Within r2SCAN meta-GGA, germanium at the titanium position in rhombohedral BaTiO3 is found to have a distance from the Ge atom to its nearest neighbour, O (charge +2) of 1.79 Å, a displacement of the Ge atom from the lattice site (charge +2) of 0.22 Å, a distance from the Ge atom to its nearest neighbour, O (charge +1) of 1.89 Å, a displacement of the Ge atom from the lattice site (charge +1) of 0.22 Å, a distance from the Ge atom to its nearest neighbour, O (charge 0) of 1.91 Å and a displacement of the Ge atom from the lattice site (charge 0) of 0.08 Å.
Ge on Zr's site in HfZrO4 [P21] (an ordered alloy) was studied in HSE06 hybrid DFT, where its distance from the Ge atom to its nearest neighbour, O (charge +2) equals 1.82 Å, its displacement of the Ge atom from the lattice site (charge +2) equals 0.38 Å, its distance from the Ge atom to its nearest neighbour, O (charge 0) equals 1.86 Å, its displacement of the Ge atom from the lattice site (charge 0) equals 0.25 Å, its distance from the Ge atom to its nearest neighbour, O (charge -2) equals 1.99 Å and its displacement of the Ge atom from the lattice site (charge -2) equals 0.24 Å.
Within r2SCAN meta-GGA, Ge on Sr's site in cubic SrTiO3 [Pm-3m] is found to have a distance from the Ge atom to its nearest neighbour, O (charge +2) of 1.85 Å, a displacement of the Ge atom from the lattice site (charge +2) of 1.18 Å, a distance from the Ge atom to its nearest neighbour, O (charge 0) of 2.00 Å and a displacement of the Ge atom from the lattice site (charge 0) of 0.76 Å.